First-principles data

BaZnSb2 (P4/nmm)
functional: rev-vdW-DF2
density of states within about 0.2 eV of the Fermi level: 0.158 states/eV per atom

TiFeGa (I4mm), fixed VFeGa cell
functional: DFT-PBEsol
density of states within about 0.2 eV of the Fermi level: 1.075 states/eV per atom
mean Fermi velocity: 1.864 10⁵ m/s
shear modulus (Hill average): 72.74 GPa
Young's modulus (Hill average): 197.9 GPa
elastic constant C11: 343.7 GPa
elastic constant C12: 168.6 GPa

Ba2IrZnSe6 (Fm-3m)
functional: PBEsol+SOC
density of states within about 0.2 eV of the Fermi level: 0.937 states/eV per atom

Ni2AuIn2 (P3m1), at 8 GPa
functional: DFT-HSE06
density of states within about 0.2 eV of the Fermi level: 0.335 states/eV per atom